Computed values

[r2SCAN on r2SCAN+rVV10 geometries] clean GaAs(110), adsorbed product of the step H2 → H* + H* (H2 dissociates at a bond to H), at a coverage of 0.74/nm² (remark: the product may have lower forms): adsorption-induced vacuum level shift ΔE_vac (relative to the surface without adsorbate) = -0.02 eV
[r2SCAN ΔSCF on r2SCAN+rVV10 geometries] clean bixbyite In2O3(111) surface, surface In atom (bonded to 5 O, and to N of the adsorbate; 1.0 Å below the adsorbate-free surface's top heavy atom; one of 2 alike) beside intact adsorbed HfCp(NMe2)3, at a coverage of 0.56/nm² (remark: its lab check passed, but had no case like this; at best metastable, as a reacted form is lower): XPS chemical shift of In 3d5/2 from the substrate component = 0.11 eV, In 3d5/2 BE shift from the substrate line (initial-state part only) = 0.12 eV, core-hole screening contribution to the In 3d5/2 BE shift relative to the substrate signal = -0.01 eV
[PBEsol on r2SCAN+rVV10 geometries] freestanding Hf0.5Zr0.5O2 membrane with (001) faces and 6 cation layers, derived from the monoclinic P21/c polymorph, layer-ordered Hf/Zr, (2×1) surface cell, no adsorbates, 1 Mg on Hf sites with 1 O vacancy per 53 Å² cell, dopants one cation layer below the surface on the face with the lower pre-doping vacuum level (remark: the same calculation in r2SCAN+rVV10 missed its lab check): magnesium segregation energy relative to the mid-slab position, negative values favorable = -0.590 eV per Mg
[harmonic transition-state theory on rev-vdW-DF2] the reaction Ni(tmeda)Cl2* + Al* → Ni(tmeda)Cl* + AlCl* on Al-terminated Ni2Al3(10-11), tmeda: tetramethylethylenediamine (remark: this method missed its lab check on barriers; the barrier may be too low, as DFT didn't follow the whole path): log10 of the forward rate coefficient in s⁻¹ per surface site at 200 °C, for unit coverages of the reactants = 7.2, log10 of the forward rate coefficient in s⁻¹ per surface site at 300 °C, for unit coverages of the reactants = 8.2, log10 of the forward rate coefficient in s⁻¹ per surface site at 400 °C, for unit coverages of the reactants = 8.9, common logarithm of the rate constant of the back reaction in s⁻¹ per site, at 300 °C and unit coverages = 5.2
[DFT (r2SCAN)] monolayer ZrOF2 (NbOI2 type), structural relaxation initialized in a polar state (remark: the same calculation in r2SCAN+rVV10 missed its lab check; it has no polar well): polar displacement of the metals along the metal-oxygen chain axis = 0.000 angstrom
[rev-vdW-DF2 with HSE06 band edges] rock-salt PbSe (space group Fm-3m), Hf on Pb's site, with the pure elements as reservoirs (remark: not checked against measurements): formation energy ΔEf with the Fermi level at the center of the bandgap = -1.93 eV, favored charge state for the Fermi level at the gap center = 2 e
[harmonic transition-state theory on rev-vdW-DF2] reaction Ir(MeCp)(cod)* → Ir(cod)* + (MeCp)* on Ir(111) precovered with 5.6 CO per nm², 1.61 nm² cell, cod: 1,5-cyclooctadiene (remark: this method missed its lab check on clean surfaces' barriers; DFT didn't follow the whole path; may be too fast, as any rise to the separated fragments isn't counted): decadic logarithm of the forward rate coefficient in s⁻¹ at 200 °C = -0.6, decadic logarithm of the forward rate coefficient in s⁻¹ at 300 °C = 1.7, decadic logarithm of the forward rate coefficient in s⁻¹ at 400 °C = 3.3, decadic logarithm of the reactive sticking coefficient at 300 °C in the absence of blocking by the layer = -7.8
[transition-state theory on RPBE//r2SCAN+rVV10] hydroxylated α-cristobalite SiO2(101) with 4.9 single silanols per nm², reaction O-Fe(iPr-amd)* + H2 → O-FeH* + HiPr-amd (co-reactant's ligand exchange; following O-H* + Fe(iPr-amd)2 → O-Fe(iPr-amd)* + HiPr-amd; the grafted Fe is bonded to one O and one OH of the surface; iPr-amd = N,N'-diisopropylacetamidinato), in-plane supercell area 1.63 nm² (remark: r2SCAN+rVV10 missed its lab check on barriers; a lower path may exist): log10 of the reaction rate per free site in s⁻¹ from the gas at 1 Torr and 100 °C = -3.3, log10 of the reaction rate per free site in s⁻¹ from the gas at 1 Torr and 200 °C = -1.8, log10 of the reaction rate per free site in s⁻¹ from the gas at 1 Torr and 300 °C = -0.8, log10 of the reaction rate per free site in s⁻¹ from the gas at 1 Torr and 400 °C = -0.1
[DFT (r2SCAN)] As-doped InGaZnO4 (R3m, 11.1% of Zn sites substituted, 1.4×10²¹ cm⁻³), crystal whose Ga and Zn sit in distinct layers, charge-neutral dopants in a periodic supercell, lattice of the undoped host from r2SCAN, local symmetry 1, spin-orbit omitted (remark: not checked against measurements; another form is close in energy, and other methods may prefer it; one dopant per cell can't show mixed charge states): number of delocalised electrons contributed per dopant = 1
[harmonic transition-state theory on rev-vdW-DF2] the reaction Zr(MeCp)2(CH3)* → Zr(MeCp)(CH3)* + (MeCp)* on Si-terminated ZrSi2(021) (axes c < a < b) (remark: this method missed its lab check on barriers; DFT didn't follow the whole path; further bonds break past the saddle): decadic logarithm of the forward rate coefficient in s⁻¹ at 200 °C = 4.4, decadic logarithm of the forward rate coefficient in s⁻¹ at 300 °C = 6.1, decadic logarithm of the forward rate coefficient in s⁻¹ at 400 °C = 7.3, common logarithm of the rate constant of the back reaction in s⁻¹ per site, at 300 °C and unit coverages = 1.8
[DFT (r2SCAN)] wurtzite aluminium nitride, aluminum self-interstitial (Al_i), spin magnetic moments of 1 and 0 μB in charge states 0 and -1, respectively, metastable in charge state 0 (remark: such values missed their lab check): reorganization energy in charge state 0, from the optimized geometry of charge state -1 = 0.99 eV, S (q = 0, from the q = -1 geometry) = 33, 1D effective phonon energy ħΩ, charge 0, 0/-1 CCD = 25 meV, reorganization energy in charge state -1, from the optimized geometry of charge state 0 = 0.89 eV, S (q = -1, from the q = 0 geometry) = 28, 1D effective phonon energy ħΩ, charge -1, 0/-1 CCD = 26 meV
[r2SCAN+rVV10] AsH3 adsorbed on bare Cu(100), coverage 0.99 per nm², intact: min. d(As–Cu), adsorbate As to surface Cu = 2.37 angstrom, largest As-H bond length change upon adsorption = -0.006 angstrom
[rev-vdW-DF2//r2SCAN+rVV10] NbCl5/monoclinic HfO2(-111) adsorption system, bare surface, coverage 0.76 per nm², reacted: split into NbCl4 (on Hf and O) and Cl (on Hf), 1 Nb-Cl bond opened (remark: not checked against measurements; other products may be lower): energy change on reactive adsorption of the gas-phase molecule (negative if exothermic) = -3.03 eV
[rev-vdW-DF2//r2SCAN+rVV10] hydroxyl-covered (0001) face of hexagonal La2O3 with an areal density of 10.0 OH nm⁻², reaction O-H* + Si2Cl6 → O-Si(SiCl3)Cl2* + HCl (first ligand exchange; SiCl3 = trichlorosilyl), in-plane supercell area 1.20 nm² (remark: r2SCAN+rVV10 missed its lab check on barriers; a higher saddle may lie on the way; a lower path may exist; the products lie above the transition state; the saddle covers only part of the step; the saddle may be that of another motion): Ea, largest rise from a local minimum to a saddle point = 0.03 eV, apparent activation energy (TS relative to the separated reactants) = -2.34 eV
[DFT (r2SCAN)] zirconium monocarbide (space group Fm-3m, cubic), migration of the zirconium vacancy, diffusion of the material's own atoms (remark: not checked against measurements; a lower resting form isn't counted; activation energies built on it missed their lab check): Em (3D) = 4.68 eV
[r2SCAN on HSE06 geometries] 3C-SiC (space group F-43m), Si on C's site, 3C polytype, charge +1, spin 1/2, about Cs symmetry, nucleus: Si with 3 C at 1.87 to 1.88 Å and 1 Si at 2.16 Å, 2.16 Å from the atom with the most spin: local spin population from Voronoi analysis = 0.005 electrons